Zr5MoRh4 (P4/mmm), (110) surface, 7.0 Å film by r²SCAN -> vacuum work function 4.03 eV
Hf4RuRh3 (#139), Nb atom occupying a Hf lattice site (Nb_Hf), 1/16 substitution by LDA (remark: doubtful: it includes the strain energy of another functional's geometry) -> ΔE_sub 1.42 eV
SrBiO2Br (#11), (010) surface plane, film thickness 4.2 Å by HSE -> ionization energy 6.77 eV
TiIrGe (#187) by r²SCAN -> bulk modulus 209 GPa
Yb2InGe2 (#127), Ag atom occupying an In lattice site (Ag_In), 1/6 substitution by MACE-MPA-0 (machine-learned potential) -> ΔE_sub 0.12 eV
CaGa2O4 (#227), neutral H interstitial (H_i), calculated in a cell of 28 atoms by HSE (remark: doubtful: the cells may differ in a second way, such as a distortion that only some of them made, so their differences needn't come from the stated change) -> computed widest gap in the density of states around EF 3.655 eV, computed energy separation between the highest filled and lowest empty states 0.000 eV
Ga4BP5 (#160), (11-20) surface plane, film thickness 7.4 Å by LDA (remark: doubtful: it includes the strain energy of another functional's geometry) -> surface energy per unit area 0.89 J/m2
HfTaTi2Se8 (#8), neutral Se self-interstitial (Se_i), 36 atoms per supercell, pure elements as reference by r2SCAN+D3(BJ) -> ΔEf 2.25 eV
InGa3NAs3 (#6), neutral As-site vacancy (V_As) (next to 2 Ga and 2 In), 32 atoms per supercell, pure elements as reference by r²SCAN -> ΔEf 1.64 eV
Fe2Co4CGe2 (I4/mmm), (101) surface, 16.5 Å film by PET-OMat-S (machine-learned potential) -> surface energy per unit area 1.62 J/m2
Sc4InC2S (P-6m2), (11-20) surface, 6.7 Å film by LDA (remark: doubtful: it includes the strain energy of another functional's geometry) -> surface energy per unit area 1.65 J/m2
Rh3In (#59), (100) surface plane, film thickness 4.5 Å by HSE12 -> near-Fermi-level density of states (DOS, window half-width ≈ 0.2 eV) 0.394 states/eV per atom
Sc2Al3N5 (Imm2) by GGA-PBEsol -> computed widest gap in the density of states around EF 2.686 eV, computed energy separation between the highest filled and lowest empty states 2.686 eV
LaIrAl3 (#107), (100) surface plane, film thickness 6.4 Å by GGA-PBEsol -> near-Fermi-level density of states (DOS, window half-width ≈ 0.2 eV) 0.691 states/eV per atom
NiCo3 (#221) by OFR2 -> near-Fermi-level density of states (DOS, window half-width ≈ 0.4 eV) 0.967 states/eV per atom, spin polarization ratio near the Fermi energy -67.65 %, largest atomic spin magnetic moment 1.702 Bohr magnetons
Mg4SnSb (#123), (101) surface plane, film thickness 3.9 Å by BEEF-vdW -> near-Fermi-level density of states (DOS, window half-width ≈ 0.2 eV) 0.450 states/eV per atom
Cu2CrS4 (#121) by rVV10 -> second-order elastic constant C33 35.21 GPa, second-order elastic constant C44 11.35 GPa, VRH Poisson's ratio 0.262
CaYAuSn (#216), Zr atom occupying a Ca lattice site (Zr_Ca), 25% Zr-doped by r²SCAN -> length of lattice vector a 7.361 Å, ⟨d⟩ from the doped site to its 8 NNs 3.017 Å, relative change in volume per atom -1.745 %
kesterite-type Cu2ZnGeS4, Sc atom occupying a Zn lattice site (Sc_Zn), 1/5 substitution by PET-OMat-S (machine-learned potential) -> ΔE_sub -1.62 eV
PtCo2Ir2Al5 (#8) by r²SCAN (remark: doubtful: the cells may differ in a second way, such as a distortion that only some of them made, so their differences needn't come from the stated change) -> near-Fermi-level density of states (DOS, window half-width ≈ 0.4 eV) 0.318 states/eV per atom
BaMoF6 (#166), (11-20) surface plane, film thickness 7.5 Å by BEEF-vdW -> magnetic moment 0.25 μB per atom
Tl2HgSnTe4 (#121), (100) surface plane, film thickness 16.8 Å by mBEEF -> ionization energy 5.62 eV
Sn3Te4 (R-3m), As substituting for Sn (site 2 of 2), 1 in 12 by LDA -> near-Fermi-level density of states (DOS, window half-width ≈ 0.4 eV) 0.490 states/eV per atom
Mg8ScPt6 (#148) by GGA-PBEsol -> near-Fermi-level density of states (DOS, window half-width ≈ 0.4 eV) 0.391 states/eV per atom
Cd2Zn2Se3Te (#160), Cu atom occupying a Cd lattice site (Cu_Cd) (site 1 of 2), 1/8 substitution by HISS -> computed widest gap in the density of states around EF 1.703 eV, computed energy separation between the highest filled and lowest empty states 0.000 eV
ZnGa4As4S (#160), (11-20) surface plane, film thickness 6.0 Å by GGA-PBEsol -> ionization energy 5.13 eV
Nb2CSe2, N substituting for C in a sheet, 1 in 9 by HSE (remark: doubtful: the cells may differ in a second way, such as a distortion that only some of them made, so their differences needn't come from the stated change) -> vacuum work function 5.08 eV
Cd2Si2PAs3 (#5) by LDA -> conduction-band effective mass 0.08 mₑ
VPd3Cu2, (101) surface slab, film thickness ca. 13 Å, Miller indices {301} referred to the underlying tetragonal lattice by mBEEF -> computed bandgap 0.00 eV
Pd6AuSb2 (#12), (010) surface plane, film thickness 8.3 Å by r²SCAN -> vacuum work function 4.78 eV
Ir2Co (#12), (100) surface plane, film thickness 14.0 Å by SOGGA (remark: doubtful: it includes the strain energy of another functional's geometry) -> surface energy per unit area 3.54 J/m2
Ta2Pt4Ni3 (C2/m), (001) surface, 7.5 Å film by SG4 (remark: doubtful: it includes the strain energy of another functional's geometry) -> surface energy per unit area 2.75 J/m2